{"formula": "unsupported 6-cation-layer ZrO₂ (100) slab cleaved from the centrosymmetric orthorhombic Pbcn phase", "case": "+3% biaxially strained bare slab, indexed to a 5.0 × 5.6 × 5.2 Å cell", "xc": "r2SCAN+rVV10", "remark": "not checked against measurements; the Pbcn crystal isn't quite a minimum; the k-mesh can miss a band edge", "mean ionization potential (IP) of the top and bottom surfaces [eV]": 7.68, "mean electron affinity of the two faces [eV]": 3.12, "computed E_g (counting any surface states) [eV]": 4.6}
{"formula": "4H-SiC", "case": "Si_C, 4H polytype, charge +1, spin 1/2, on the quasi-cubic site of C, about C1 symmetry, nucleus: Si with 4 Si at 2.16 to 2.22 Å, part of the defect and with the most spin", "xc": "HSE06", "remark": "the isotropic part lacks core polarization", "²⁹Si Fermi contact term [MHz]": -1.83, "anisotropic ²⁹Si hyperfine constant b (A∥ = a + 2b) [MHz]": -43.3}
{"formula": "W(NtBu)2(NMe2)2 adsorbed on amorphous Al2O3 with 7.2 OH per nm²", "case": "adsorbed as the whole molecule, 0.45 per square nanometre", "xc": "r2SCAN+rVV10", "remark": "one small patch, and a learned potential made the glass; the surface is metastable, as it has a lower form; at best metastable, as a reacted form is lower in r2SCAN+rVV10", "shortest interfacial W-O bond, adsorbate W to substrate O [Å]": 2.39, "shortest interfacial N-Al bond, adsorbate N to substrate Al [Å]": 1.98, "smallest H-acceptor separation among surface-donated O-H···N hydrogen bonds [Å]": 2.13, "largest W-N bond length change, adsorbed minus free molecule [Å]": 0.252, "largest C-N bond length change, adsorbed minus free molecule [Å]": 0.034, "largest C-H bond length change, adsorbed minus free molecule [Å]": -0.012}
{"formula": "clean Cu(111)", "case": "butylphosphonic acid adsorbed, 1.48 nm² surface unit cell", "xc": "optB88-vdW//r2SCAN+rVV10", "remark": "not checked against measurements", "molecular adsorption energy, E(surface + molecule) − E(surface) − E(molecule) [eV]": -1.18}